1. ordered Ge1.5Si1.5N4 (C2, no. 5), -1.5% equibiaxial strain in (001): GGA-PBEsol maximum distance from Si to its first-shell neighbors 1.751 Å, lattice strain Δd/d0 of the (001) planes 0.890 %
2. ordered HgS0.8Se0.2 (I-4m2, no. 119): Stillinger-Weber (force field) polycrystalline shear modulus in the Voigt-Reuss-Hill approximation 22.94 GPa, isotropic Young's modulus in the Voigt–Reuss–Hill (VRH) scheme 61.53 GPa, elastic tensor component C11 98.29 GPa, elastic tensor component C12 42.63 GPa, elastic tensor component C13 53.16 GPa, elastic tensor component C33 87.38 GPa